{"compound": "CoCuSn6", "space_group": "R-3", "method": "PET-OMat-S (machine-learned potential)", "cell volume per atom [Å3/atom]": 23.6}
{"compound": "Sn2SiGeO8", "space_group": "C2", "system": "Sn_i^{×}, 24-atom supercell, referenced to the pure elements", "method": "DFT-r2SCAN", "remark": "doubtful", "defect formation enthalpy ΔH_f [eV]": 1.22}
{"compound": "In3AlSb4", "space_group": "R3m", "system": "Se substituting for Sb (site 2 of 8), 4.17% Se", "method": "MS-B86bl", "calculated E_LUMO − E_HOMO [eV]": 0.000}
{"compound": "Fe7Ni", "space_group": "P4/mmm", "method": "DFT-PBEsol", "cell volume per atom [Å3/atom]": 11.0}
{"compound": "NiMg2O4", "space_group": "Imma", "system": "Pd_Ni, 1 in every 8 substituted", "method": "RS-DDH", "calculated largest energy gap near the Fermi level [eV]": 2.171, "calculated E_LUMO − E_HOMO [eV]": 2.171}
{"compound": "Ga3AlNAs3", "space_group": "Pmm2", "system": "Cd substituting for Ga (site 3 of 3), 1 in 12", "method": "DFT-PBEsol", "N(E) within ~0.4 eV of E_F [states/eV per atom]": 0.138}
{"compound": "CoCuAl6", "space_group": "Pmmm", "method": "DFT-HSE06", "N(E) within ~0.4 eV of E_F [states/eV per atom]": 0.357}
{"compound": "PdRbCsSe2", "space_group": "C2/m", "method": "DFT-HSE06", "density [g cm⁻³]": 5.102, "mean distance to the closest neighbouring atom [Å]": 2.935, "lattice parameter a [Å]": 11.17, "lattice parameter b [Å]": 7.817, "lattice parameter c [Å]": 7.662, "conventional unit cell angle β [deg]": 110.0}